Compound; Space group; Case; Method; Remark; Result
Sc4SnO; C2/c; (100) surface plane; r²SCAN; -; surface formation energy 1.13 J/m^2
Cs8PdI6; Pm-3m; (110) surface plane; r²SCAN+rVV10; -; surface formation energy 0.20 J/m^2
LiSr4B3N6; Im-3m; -; r²SCAN; -; bulk elastic modulus 79 GPa
LaBiOS2; P21/m; -; r²SCAN+D4; -; volume per atom 23.0 A^3/atom
LiLa2LuSi2O8F2; P21; -; r²SCAN; -; "mass density 5.54 g/cc; E_hull (compound itself excluded from the hull) 40 meV/atom; cohesive energy 6.51 eV atom⁻¹"
GdAg7NbV7O8F32; P1; -; r²SCAN; -; "mass density 4.73 g/cc; cohesive energy 4.69 eV atom⁻¹; D(EF) 0.24 per eV per atom"
CaMg2B14C6N8; P-3; -; r²SCAN; -; "mass density 2.35 g/cc; cohesive energy 6.37 eV atom⁻¹"
Zr5Ga2C3; R-3m; -; r²SCAN; -; volume per atom 16.2 A^3/atom
Lu2CdSe4; Pnma; -; DD-r²SCANH with spin-orbit coupling; -; DD-r²SCANH direct–fundamental gap difference Eg,dir − Eg 0.00 eV
RbTaTeO6; Imma; (100) surface plane; r²SCAN; may be polar; surface formation energy 1.22 J/m^2
Li3Ta8Os3Ir5Sn5Ge3; Pmm2; -; DD-RSH-CAM with spin-orbit coupling; -; offset of the lowest direct gap above the band gap calculated with DD-RSH-CAM 0.38 eV
Sc2Zr4GeSe12; C2/m; -; a learned potential, on slabs that it relaxed and DFT didn't; -; "area-weighted surface energy of the Wulff shape (MLIP-relaxed slabs, no DFT relaxation) 0.36 J/m^2; fractional contribution of the dominant facet family to the Wulff surface area, using MLFF-relaxed rather than DFT-relaxed slabs 59 %; equilibrium crystal shape (ECS) flatness (slabs relaxed by ML potential, not DFT) 3.04; elongation of the Wulff construction from slabs optimized with a machine learning interatomic potential but not with DFT 1.11; sphericity Ψ of the Wulff construction from slabs optimized with a machine-learned interatomic potential and not with DFT 0.71"
Ba2AgBiO6; Fm-3m; -; r²SCAN+rVV10; -; magnetic moment 0.00 μ_B/atom
K3NaIr8Zn4Ge8; P4mm; -; r²SCAN+rVV10; -; "shear modulus of elasticity 35 GPa; Young's modulus 86 GPa"
YRu2P2; I4/mmm; (001) surface plane; r²SCAN; -; surface formation energy 1.23 J/m^2
YGeTe3; P21/c; -; HSE06; -; calculated band gap 1.56 eV